Calculated properties

transition-state theory on RPBE with r²SCAN+rVV10's prefactor predicts that Co on Cu(111)-supported pseudomorphic bilayer Rh (one adatom) (remark: not checked against measurements; probably depends on the cell's size; the added element's arrangement is assumed; the prefactor is assumed, and may be tenfold off; only a scale, as the barrier is under 3 kT) has a single-path hopping rate in the most favorable direction at 400 °C of 2.3e+11 s⁻¹.
r²SCAN ΔSCF on r²SCAN+rVV10 geometries predicts that a surface Hf atom (bonded to 6 O, and to O of the adsorbate; 1.6 Å below the adsorbate-free surface's top heavy atom) beside the adsorbed product of the step O-Zr(C5H5)(NMe2)2* + H2O → O-Zr(C5H5)(NMe2)(OH)* + HNMe2 (earlier: ZrCp(NMe2)3 binds at O-H and loses NMe2 as HNMe2) on monoclinic HfO2(-111) hydroxylated to 2.3 bridged and 2.3 terminal OH groups/nm² (coverage = 0.76/nm2) (remark: its lab check passed, but had no case like this; its calibration, in a metal, may not carry over; the product may have lower forms; less sure for a transition metal in a compound) has a Hf 4f7/2 core-level binding energy (CLBE, from the surface's pre-adsorption vacuum level, aligned to one measured peak) of 21.49 eV.
r²SCAN-D4/SMD//B3LYP-D4 predicts that the cleavage of the Si–Cl bond in Si(SiH3)3–Cl (a cluster model of halogen-etched silicon) by HF in aqueous solution (4 additional explicit water molecules, 1 M etchant, associative mechanism) (remark: this method missed its lab check; the change with temperature is unreliable) has a common logarithm of the transition-state theory (TST) rate per bond per second in 1 molar etchant at 80 °C of 5.5.
ωB97M-V//r²SCAN+rVV10 gives the ligand transfer F* + HCl → Cl* + HF, which hands Cl to the added Zn atom (originally bonded to 5 F) on ZnF2(110) with an extra ZnF2 formula unit (surface unit cell of 1.65 nm²) (remark: r2SCAN+rVV10 missed its lab check on barriers) an energy barrier from the adsorbed state of 0.10 eV, a transition-state energy relative to the separated reactants of -0.50 eV and a reverse reaction barrier with the products still adsorbed of 0.34 eV.
r2SCAN predicts that an O atom (bonded to 1 In, 1 Ga and 2 Zn; to 1 Ga and 2 Zn without the defect; 2.81 Å from the defect) at interstitial H (charge -1; as H on metal; nearest metals Zn at 1.6 Å, Ga at 2.9 Å, In at 3.0 Å, Zn at 3.0 Å and In at 3.5 Å) in amorphous mixed oxide of indium, gallium and zinc in the atomic proportions 2:1:2 (remark: such values missed their lab check; a learned potential made the glass; usually not the lowest form at this charge) has an oxygen-17 quadrupolar coupling C_Q of -2.49 MHz and a quadrupole asymmetry parameter η of 0.47.
rev-vdW-DF2 gives the surface reaction CH2(ads) → CH(ads) + H(ads) on Al/Rh-terminated RhAl(110) initially covered with Al(CH3) at 5.9 per nm² (1.01 nm² surface supercell) (remark: not checked against measurements; an adsorbed state may be short-lived) a reaction energy E_rxn, non-interacting separate adsorbates of 0.57 eV.
RPBE predicts that Pt (platinum) (space group No. 225) (stretched along [111], otherwise unconstrained) (remark: sensitive to the electronic smearing) has a σ_true at 1% tensile strain of 1.41 GPa and a σ_true at 2.5% tensile strain of 3.52 GPa.
HSE06 on r²SCAN geometries predicts that an O atom (bonded to 3 Ga; to 1 In and 2 Ga without the defect; 2.16 Å from the defect) at an O vacancy (charge 0; the missing O was bonded to 2 In and 2 Ga; nearest metals In at 1.8 Å, Ga at 1.8 Å, In at 2.1 Å, Ga at 2.3 Å and Ga at 3.7 Å) in non-crystalline In-Ga oxide of metal composition In:Ga = 2:1 (remark: such values missed their lab check; a learned potential made the glass) has an oxygen-17 quadrupolar coupling C_Q of 5.78 MHz.